{"formula": "tetragonal K2TaBiO6", "sg": "P4/mmm", "xc": "revTPSS", "enthalpy of formation [eV atom⁻¹]": -1.84}
{"formula": "Ga2AlAs3", "sg": "Cc", "xc": "DFT-PBE", "enthalpy of formation [eV atom⁻¹]": -0.39}